Simulation summary

formula & space group & method & result \\
\hline
AuBa2In3Pt4 & P-4m2 & r2SCAN & ε″ (interband, 0.5 eV) 64; ε″ (interband, 0.75 eV) 35; ε″ (interband, 1 eV) 32; ε″ (interband, 1.25 eV) 22; ε″ (interband, 1.5 eV) 19; ε″ (interband, 2 eV) 11 \\
AuNb2Zr2 & I4/mmm & r2SCAN & ε″ (interband, 3 eV) 15; ε″ (interband, 5 eV) 14 \\
Ge2Rh2U & I4/mmm & r2SCAN & ε″ (interband, 3 eV) 11; ε″ (interband, 5 eV) 8.8 \\
Al3CuTi2 & R-3m & r2SCAN & ε″ (interband, 3 eV) 11; ε″ (interband, 5 eV) 16 \\
CaIrLa2Y & P4/mmm & r2SCAN & ε″ (interband, 0.5 eV) 47; ε″ (interband, 0.75 eV) 35; ε″ (interband, 1 eV) 30; ε″ (interband, 1.25 eV) 26; ε″ (interband, 1.5 eV) 17; ε″ (interband, 2 eV) 16 \\
GePSc2 & R-3m & r2SCAN & ε″ (interband, 0.5 eV) 6.7; ε″ (interband, 0.75 eV) 35; ε″ (interband, 1 eV) 23; ε″ (interband, 1.25 eV) 15; ε″ (interband, 1.5 eV) 14; ε″ (interband, 2 eV) 19 \\
Al3Mn2 & I4/mmm & r2SCAN & ε″ (interband, 0.5 eV) 80; ε″ (interband, 0.75 eV) 48; ε″ (interband, 1 eV) 39; ε″ (interband, 1.25 eV) 36; ε″ (interband, 1.5 eV) 36; ε″ (interband, 2 eV) 25 \\
La3MgO & Pmmm & r2SCAN+rVV10 & ε″ (interband, 3 eV) 6.4; ε″ (interband, 5 eV) 4.5 \\